Calculated properties

When a lead dopant on a gallium site in tetragonal Cu7GaSi2 (I4/mmm) (1 in 5) is calculated with vdW-DF2 (remark: doubtful: it includes the strain energy of another functional's geometry), the substitution energy is 0.8 eV.
We ran r2SCAN on a germanium dopant on a silicon site (4-fold site) in tetragonal Sr2MgAu4Si3 (P-4m2) (1 in 12) and found that its substitution energy is -0.2 eV.
We ran mBEEF on an aluminum dopant on an indium site (next to 2 As and 2 P) in triclinic In2Ga5P6As (P1) (1 in 4) (remark: doubtful: it includes the strain energy of another functional's geometry) and found that its substitution energy is -1.0 eV.
We ran r2SCAN on a barium dopant on a cesium site (next to 6 H) in trigonal Cs3H2Br (P-3m1) (1 in 12) and found that its substitution energy is 0.4 eV.
We ran PET-OMAD-S (machine-learned potential) on In substituting for Zr (site 1 of 2) in HfZrSe2Te2 (P3m1) (1 in 6) (remark: doubtful: it includes the strain energy of another functional's geometry) and found that its substitution energy is 3.0 eV.
We ran r2SCAN on a strontium dopant on a calcium site in orthorhombic Ca2In8Sn (Cmmm) (1 in 6) and found that its substitution energy is 0.1 eV.
When a vanadium dopant on a germanium site (site 2 of 2) in monoclinic ordered Sn0.25Ge0.75O2 (C2/m) (1 in 9) is calculated with HSE06, the substitution energy is -2.7 eV.
We ran MACE-MPA-0 (machine-learned potential) on a hydrogen dopant on a nitrogen site (site 6 of 6) in trigonal HfZr4NbN6 (P3m1) (1 in 18) and found that its substitution energy is 1.3 eV.
We ran MS1 on a sulfur dopant on an oxygen site (site 5 of 6) in monoclinic strontium metaniobate (1 in 24) (remark: doubtful: it includes the strain energy of another functional's geometry) and found that its substitution energy is 3.9 eV.
When Sn substituting for Al in Ti2Cu3Al (P63/mmc) (1 in 6) is calculated with WC (remark: doubtful: it includes the strain energy of another functional's geometry), the substitution energy is 0.5 eV.
When an indium dopant on a magnesium site (3-fold site) in monoclinic Ca3Mg7Zn4 (C2/m) (1 in 21) is calculated with PBEsol+D3(BJ) (remark: doubtful: it includes the strain energy of another functional's geometry), the substitution energy is -0.6 eV.
We ran LDA on a silicon dopant on a phosphorus site (next to 1 B) in monoclinic GaBPSb (Cm) (1 in 6) (remark: doubtful: it includes the strain energy of another functional's geometry) and found that its substitution energy is 1.0 eV.
When bismuth on a lattice site (11-fold site) in omega-phase titanium (1 in 36) is calculated with vdW-DF-cx (remark: doubtful: it includes the strain energy of another functional's geometry), the substitution energy is 0.3 eV.
We ran SOGGA on a sulfur dopant on an oxygen site in rhombohedral LiFeC2O6 (R-3) (1 in 24) (remark: not the ground state; doubtful: it includes the strain energy of another functional's geometry) and found that its substitution energy is 3.4 eV.
When a zinc dopant on a gallium site (next to 4 As) in rhombohedral ordered Ga0.5Al0.5As0.5Sb0.5 (R3m) (1 in 8) is calculated with HSE06 (remark: doubtful: it includes the strain energy of another functional's geometry), the substitution energy is 0.6 eV.
We ran PET-OMat-S (machine-learned potential) on a gallium dopant on a zinc site in monoclinic Cu4ZnAl (C2/m) (1 in 6) and found that its substitution energy is 0.0 eV.
When a tin dopant on a vanadium site (site 1 of 2) in monoclinic SrNb2V2O11 (Cm) (1 in 4) is calculated with r2SCAN+rVV10, the substitution energy is 6.5 eV.
We ran SOGGA on an aluminum dopant on a gallium site (site 3 of 3) in orthorhombic Mg2AgGa8 (Cmmm) (1 in 24) (remark: doubtful: it includes the strain energy of another functional's geometry) and found that its substitution energy is 0.1 eV.
We ran HSE06 on an indium dopant on a zinc site (site 1 of 2) in tetragonal Au8AgZn5 (I-4) (1 in 10) (remark: doubtful) and found that its substitution energy is 0.3 eV.
When a lithium dopant on a tin site in D019 Ti3Sn (1 in 6) is calculated with SevenNet-l3i5 (machine-learned potential), the substitution energy is 2.2 eV.
When a copper dopant on a ruthenium site in cubic Ta2CrRu (Fm-3m) (1 in 8) is calculated with MACE-MPA-0 (machine-learned potential), the substitution energy is 1.7 eV.
When an aluminum dopant on a germanium site in FeB-type zirconium monogermanide (1 in 16) is calculated with r2SCAN+SOC (remark: doubtful: it includes the strain energy of another functional's geometry), the substitution energy is 0.3 eV.
We ran PET-OMat-S (machine-learned potential) on Zn substituting for Ga in RuIr6Ga (P4/mmm) (1 in 4) and found that its substitution energy is 0.3 eV.
When a niobium dopant on a vanadium site (8-fold site) in rhombohedral V3Mn4Si (R-3m) (1 in 12) is calculated with PBEsol, the substitution energy is 0.9 eV.
We ran PBEsol on an osmium dopant on a ruthenium site in trigonal Ta2Ru (P-3m1) (1 in 12) and found that its substitution energy is -0.1 eV.
When a zirconium dopant on a hafnium site (site 2 of 2) in tetragonal Hf3TaRu4 (P4/mmm) (1 in 12) is calculated with r2SCAN, the substitution energy is 0.3 eV.
When Al substituting for As in Y8ZnAs3Te4 (R-3m) (1 in 6) is calculated with LDA (remark: doubtful: it includes the strain energy of another functional's geometry), the substitution energy is 3.4 eV.
When an iodine dopant on a selenium site (next to 4 Zn) in trigonal HgZn2SeTe2 (P3m1) (1 in 6) is calculated with r2SCAN, the substitution energy is 1.1 eV.
When a nitrogen dopant on an oxygen site in cubic MgZr3O (Pm-3m) (1 in 8) is calculated with AM05 (remark: doubtful: it includes the strain energy of another functional's geometry), the substitution energy is 1.0 eV.
When a phosphorus dopant on an arsenic site in orthorhombic Sr2CaNAs (Imma) (1 in 8) is calculated with SevenNet-l3i5+D3(BJ) (machine-learned potential), the substitution energy is 0.3 eV.
We ran HSE06 on In substituting for Pb in Pb2TiNbO6 (Fm-3m) (1 in 8) and found that its substitution energy is -0.3 eV.
When a sulfur dopant on an arsenic site (next to 1 Al and 3 Ga) in trigonal GaAl5As3Sb3 (P3m1) (1 in 12) is calculated with SevenNet-l3i5 (machine-learned potential), the substitution energy is -0.2 eV.